We ran DFT-r2SCAN on a Zn atom (bonded to 4 O; 2.91 Å from the defect) at an O vacancy holding two H (charge +2; as one H on metal and a hydroxyl; the missing O was bonded to 3 In and 1 Zn; nearest metals Zn at 1.7 Å, In at 2.0 Å, In at 2.6 Å, In at 3.0 Å and In at 3.6 Å) in indium zinc oxide (amorphous, 1 In per 3 Zn) (remark: not checked against measurements; a learned potential made the glass; without the cell's charged background, about 0.2 eV higher per unit of positive charge; with the core hole its sign may differ) and found that its initial-state Zn 1s binding-energy shift (relative to its element's mean in the defect-free film) is -0.18 eV and its initial-state Zn 1s binding-energy shift (relative to the same atom without the defect) is 0.09 eV.
When a Zn atom (bonded to 4 O; 2.57 Å from the defect) at interstitial H (charge -1; as a hydroxyl; nearest metals Zn at 2.5 Å, Zn at 2.6 Å, Zn at 2.7 Å, Zn at 2.8 Å and Zn at 2.9 Å) in gallium zinc oxide (amorphous, 1 Ga per 5 Zn) is calculated with DFT-r2SCAN (remark: not checked against measurements; a learned potential made the glass; metals trap two of the electrons, and in HSE06 such forms are almost never as stable as charge +1; includes a lasting rearrangement of the glass; without the cell's charged background, about 0.2 eV higher per unit of positive charge; with the core hole its sign may differ), the initial-state Zn 1s binding-energy shift (relative to its element's mean in the defect-free film) is 0.02 eV and the initial-state Zn 1s binding-energy shift (relative to the same atom without the defect) is 0.33 eV.
We ran DFT-r2SCAN on a Zn atom (bonded to 4 O; to 5 O without the defect; 2.67 Å from the defect) at interstitial H (charge -1; as H on metal; nearest metals Zn at 1.7 Å, In at 2.0 Å, Zn at 2.7 Å, In at 2.8 Å and Zn at 2.9 Å) in indium zinc oxide (amorphous, 1 In per 2 Zn) (remark: not checked against measurements; a learned potential made the glass; usually not the lowest form at this charge; includes a lasting rearrangement of the glass; without the cell's charged background, about 0.2 eV higher per unit of positive charge; with the core hole its sign may differ) and found that its initial-state Zn 1s binding-energy shift (relative to its element's mean in the defect-free film) is -0.14 eV and its initial-state Zn 1s binding-energy shift (relative to the same atom without the defect) is 0.36 eV.
We ran DFT-r2SCAN on a Zn atom (bonded to 4 O; 3.82 Å from the defect) at an O vacancy holding one H (charge +1; as H on metal; the missing O was bonded to 3 In; nearest metals In at 2.1 Å, In at 2.2 Å, In at 2.6 Å, Ga at 2.7 Å and Ga at 3.2 Å) in amorphous oxide with a metal composition of In:Ga:Zn = 2:1:3 (remark: not checked against measurements; a learned potential made the glass; without the cell's charged background, about 0.2 eV higher per unit of positive charge; with the core hole its sign may differ) and found that its initial-state Zn 1s binding-energy shift (relative to its element's mean in the defect-free film) is 0.06 eV and its initial-state Zn 1s binding-energy shift (relative to the same atom without the defect) is 0.04 eV.
When a Zn atom (bonded to 3 O; 2.48 Å from the defect) at interstitial H (charge +1; as a hydroxyl; nearest metals Zn at 2.5 Å, Zn at 2.6 Å, Ga at 3.3 Å, Zn at 3.4 Å and In at 3.4 Å) in amorphous InGaZnO4 with a low mass density of 5.24 g cm⁻³ is calculated with DFT-r2SCAN (remark: not checked against measurements; a learned potential made the glass; includes a lasting rearrangement of the glass; without the cell's charged background, about 0.2 eV higher per unit of positive charge; with the core hole its sign may differ), the initial-state Zn 1s binding-energy shift (relative to its element's mean in the defect-free film) is 0.04 eV and the initial-state Zn 1s binding-energy shift (relative to the same atom without the defect) is -0.16 eV.
When a Zn atom (bonded to 4 O; to 3 O without the defect; 2.75 Å from the defect) at interstitial H (charge +1; as a hydroxyl; nearest metals Zn at 2.3 Å, Zn at 2.4 Å, Ga at 2.5 Å, Zn at 2.8 Å and Zn at 3.0 Å) in gallium zinc oxide (amorphous, 1 Ga per 2 Zn) is calculated with DFT-r2SCAN (remark: not checked against measurements; a learned potential made the glass; without the cell's charged background, about 0.2 eV higher per unit of positive charge; with the core hole its sign may differ), the initial-state Zn 1s binding-energy shift (relative to its element's mean in the defect-free film) is 0.33 eV and the initial-state Zn 1s binding-energy shift (relative to the same atom without the defect) is -0.01 eV.
When a Zn atom (bonded to 4 O; 2.35 Å from the defect) at interstitial H (charge -1; as a hydroxyl; nearest metals Zn at 2.3 Å, Zn at 2.5 Å, Ga at 2.6 Å, Ga at 2.6 Å and Zn at 2.7 Å) in amorphous oxide with a metal composition of In:Ga:Zn = 1:3:6 is calculated with DFT-r2SCAN (remark: not checked against measurements; a learned potential made the glass; it may ionize in a larger cell; metals trap two of the electrons, and in HSE06 such forms are almost never as stable as charge +1; without the cell's charged background, about 0.2 eV higher per unit of positive charge; with the core hole its sign may differ), the initial-state Zn 1s binding-energy shift (relative to its element's mean in the defect-free film) is 0.00 eV and the initial-state Zn 1s binding-energy shift (relative to the same atom without the defect) is 0.26 eV.
We ran DFT-r2SCAN on a Zn atom (bonded to 4 O; 3.51 Å from the defect) at an O vacancy holding one H (charge +1; as H on metal; the missing O was bonded to 1 In and 2 Zn; nearest metals Zn at 1.8 Å, In at 2.1 Å, Zn at 2.4 Å, Zn at 3.4 Å and Zn at 3.5 Å) in indium zinc oxide (amorphous, 1 In per 1 Zn) (remark: not checked against measurements; a learned potential made the glass; the structure isn't a minimum in HSE06; without the cell's charged background, about 0.2 eV higher per unit of positive charge; with the core hole its sign may differ) and found that its initial-state Zn 1s binding-energy shift (relative to its element's mean in the defect-free film) is 0.41 eV and its initial-state Zn 1s binding-energy shift (relative to the same atom without the defect) is 0.09 eV.
We ran DFT-r2SCAN on a Zn atom (bonded to 5 O; 3.31 Å from the defect) at an O vacancy holding one H (charge -1; as H on metal; the missing O was bonded to 3 In; nearest metals In at 1.7 Å, In at 2.3 Å, In at 2.5 Å, In at 3.0 Å and In at 3.0 Å) in indium zinc oxide (amorphous, 2 In per 1 Zn) (remark: not checked against measurements; a learned potential made the glass; the structure isn't a minimum in HSE06; it may ionize in a larger cell; metals trap two of the electrons, and in HSE06 such forms are almost never as stable as charge +1; without the cell's charged background, about 0.2 eV higher per unit of positive charge; with the core hole its sign may differ) and found that its initial-state Zn 1s binding-energy shift (relative to its element's mean in the defect-free film) is 0.05 eV and its initial-state Zn 1s binding-energy shift (relative to the same atom without the defect) is -0.04 eV.
When a Zn atom (bonded to 4 O; 2.98 Å from the defect) at interstitial H (charge -1; as a hydroxyl; nearest metals Ga at 2.4 Å, Ga at 2.6 Å, Ga at 2.9 Å, Zn at 3.0 Å and Ga at 3.1 Å) in gallium zinc oxide (amorphous, 2 Ga per 1 Zn) is calculated with DFT-r2SCAN (remark: not checked against measurements; a learned potential made the glass; metals trap two of the electrons; without the cell's charged background, about 0.2 eV higher per unit of positive charge; with the core hole its sign may differ), the initial-state Zn 1s binding-energy shift (relative to its element's mean in the defect-free film) is -0.07 eV and the initial-state Zn 1s binding-energy shift (relative to the same atom without the defect) is 0.00 eV.
We ran DFT-r2SCAN on a Zn atom (bonded to 5 O; to 4 O without the defect; 3.70 Å from the defect) at an O vacancy holding one H (charge -1; as H on metal; the missing O was bonded to 1 Ga and 2 Zn; nearest metals Zn at 1.6 Å, Ga at 1.7 Å, Zn at 2.1 Å, Zn at 3.2 Å and Ga at 3.3 Å) in amorphous oxide with a metal composition of In:Ga:Zn = 1:1:2 (remark: not checked against measurements; a learned potential made the glass; it may ionize in a larger cell; metals trap two of the electrons, and in HSE06 such forms are almost never as stable as charge +1; without the cell's charged background, about 0.2 eV higher per unit of positive charge; with the core hole its sign may differ) and found that its initial-state Zn 1s binding-energy shift (relative to its element's mean in the defect-free film) is -0.37 eV and its initial-state Zn 1s binding-energy shift (relative to the same atom without the defect) is -0.10 eV.
When a Zn atom (bonded to 4 O; 2.76 Å from the defect) at interstitial H (charge -1; as H on metal; nearest metals In at 1.8 Å, In at 2.2 Å, Zn at 2.8 Å, In at 3.2 Å and Ga at 3.4 Å) in amorphous In-Ga-Zn oxide (In:Ga:Zn = 3:2:1) is calculated with DFT-r2SCAN (remark: not checked against measurements; a learned potential made the glass; usually not the lowest form at this charge; without the cell's charged background, about 0.2 eV higher per unit of positive charge; with the core hole its sign may differ), the initial-state Zn 1s binding-energy shift (relative to its element's mean in the defect-free film) is -0.10 eV and the initial-state Zn 1s binding-energy shift (relative to the same atom without the defect) is 0.05 eV.
We ran DFT-r2SCAN on a Zn atom (bonded to 4 O; 3.68 Å from the defect) at an O vacancy holding one H (charge +1; as H on metal; the missing O was bonded to 3 In and 1 Zn; nearest metals In at 1.8 Å, Zn at 2.0 Å, In at 2.2 Å, Ga at 3.5 Å and Zn at 3.7 Å) in amorphous oxide with a metal composition of In:Ga:Zn = 2:1:2 (remark: not checked against measurements; a learned potential made the glass; includes a lasting rearrangement of the glass; without the cell's charged background, about 0.2 eV higher per unit of positive charge; with the core hole its sign may differ) and found that its initial-state Zn 1s binding-energy shift (relative to its element's mean in the defect-free film) is -0.17 eV and its initial-state Zn 1s binding-energy shift (relative to the same atom without the defect) is -0.21 eV.
When a Zn atom (neighbours O at 1.91, 1.94, 1.96 and 2.08 Å; nearest metal In at 3.00 Å) in amorphous oxide with a metal composition of In:Ga:Zn = 4:1:1 (pristine, quenched model 5) is calculated with DFT-r2SCAN (remark: not checked against measurements; a learned potential made the glass), the initial-state Zn 1s binding-energy shift (relative to its element's mean in the defect-free film) is 0.13 eV.
When a Zn atom (bonded to 4 O; 3.28 Å from the defect) at interstitial H (charge -1; as a hydroxyl; nearest metals Zn at 2.2 Å, Zn at 2.4 Å, Ga at 2.5 Å, Ga at 3.0 Å and Ga at 3.0 Å) in amorphous Ga-Zn oxide (Ga:Zn = 1:1) is calculated with DFT-r2SCAN (remark: not checked against measurements; a learned potential made the glass; metals trap two of the electrons; includes a lasting rearrangement of the glass; without the cell's charged background, about 0.2 eV higher per unit of positive charge; with the core hole its sign may differ), the initial-state Zn 1s binding-energy shift (relative to its element's mean in the defect-free film) is 0.25 eV and the initial-state Zn 1s binding-energy shift (relative to the same atom without the defect) is 0.44 eV.
When a Zn atom (bonded to 4 O; 3.72 Å from the defect) at interstitial H (charge -1; as a hydroxyl; nearest metals Zn at 2.3 Å, Zn at 2.3 Å, Zn at 2.5 Å, Zn at 2.5 Å and In at 2.6 Å) in indium zinc oxide (amorphous, 1 In per 5 Zn) is calculated with DFT-r2SCAN (remark: not checked against measurements; a learned potential made the glass; it may ionize in a larger cell; metals trap two of the electrons, and in HSE06 such forms are almost never as stable as charge +1; without the cell's charged background, about 0.2 eV higher per unit of positive charge; with the core hole its sign may differ), the initial-state Zn 1s binding-energy shift (relative to its element's mean in the defect-free film) is 0.09 eV and the initial-state Zn 1s binding-energy shift (relative to the same atom without the defect) is 0.01 eV.